First-principles data

[hybrid DFT (HSE06)] Cd2Mg2Te3Se (space group P-4m2, #115): theoretical direct band gap = 2.09 eV, theoretical SOC-corrected band gap = 1.81 eV
[HSE06+D3] tricalcium tellurate (Ca3TeO6) (space group P2_1/c, #14): theoretical direct band gap = 6.11 eV, theoretical SOC-corrected band gap = 5.80 eV, calculated density = 4.54 g cm⁻³, energy relative to competing phases = -76 meV/atom
[PBE0] RhAg3La2Ca3F18 (space group P1, #1): theoretical direct band gap = 4.98 eV, calculated density = 5.17 g cm⁻³, energy relative to competing phases = 85 meV/atom
[hybrid DFT (HSE06)] V6OsBiSr4O22 (space group P1, #1): theoretical direct band gap = 1.36 eV
[hybrid DFT (HSE06)] VUCsO6 (space group P2_1/c, #14): theoretical direct band gap = 3.91 eV
[hybrid DFT (HSE06)] rhombohedral PbNb2O6 (space group R3m): theoretical direct band gap = 4.04 eV
[hybrid DFT (HSE06)] Sm3LaO6 (space group Cm, #8) (remark: 4f levels left out): theoretical direct band gap = 5.17 eV, theoretical SOC-corrected band gap = 5.13 eV
[hybrid DFT (HSE06)] Ta2Ca4O9 (space group P-3c1, #165): theoretical direct band gap = 6.28 eV
[hybrid DFT (HSE06)] ZnBe2Te3 (space group Cc): theoretical direct band gap = 3.11 eV, theoretical SOC-corrected band gap = 2.44 eV, calculated density = 5.29 g cm⁻³, energy relative to competing phases = 14 meV/atom
[hybrid DFT (HSE06)] Bi4O4Se3 (space group Amm2, #38): theoretical direct band gap = 1.60 eV, theoretical SOC-corrected band gap = 0.66 eV, calculated density = 8.71 g cm⁻³, energy relative to competing phases = 51 meV/atom
[hybrid DFT (HSE06)] Sn2MgO5 (space group Cmcm, #63): theoretical direct band gap = 3.84 eV, calculated density = 5.49 g cm⁻³, energy relative to competing phases = 46 meV/atom
[hybrid DFT (HSE06)] ZnIn2SnP4 (space group I-4): theoretical direct band gap = 1.51 eV, theoretical SOC-corrected band gap = 1.48 eV